Simulation summary

When orthorhombic GaAlNAs [#25] is calculated with GGA-PBEsol, the atomic volume is 16.0 Å³/atom.

When tetragonal In₃Y₆O₂ [#139] ((001) biaxial strain, ε = +2.4%) is calculated with GGA-PBEsol, the atomic volume is 24.5 Å³/atom.